Computed values

* the reaction RuCp2* + H* → Ru(Cp)* + CpH* on Ru(10-11): RPBE//rev-vdW-DF2 (remark: the path may rise further; a lower path, on which other bonds change too, may exist; only an estimate, as no saddle converged) activation barrier from the separately adsorbed reactants 1.60 eV
* amorphous Ga-Zn-O with Ga:Zn = 1:1, O atom (bonded to 3 Ga and 1 Zn; to 2 Ga and 1 Zn without the defect; 2.72 Å from the defect) at an O vacancy holding one H (charge -1; as H on metal; the missing O was bonded to 2 Ga and 2 Zn; nearest metals Zn at 1.9 Å, Ga at 2.1 Å, Ga at 2.1 Å, Zn at 2.2 Å and Zn at 3.2 Å): r2SCAN meta-GGA (remark: not checked against measurements; a learned potential made the glass; metals trap two of the electrons, and in HSE06 such forms are almost never as stable as charge +1; without the cell's charged background, about 0.2 eV higher per unit of positive charge; with the core hole its sign may differ) initial-state O 1s binding-energy shift (relative to its element's mean in the defect-free film) 0.42 eV, initial-state O 1s binding-energy shift (relative to the same atom without the defect) 0.34 eV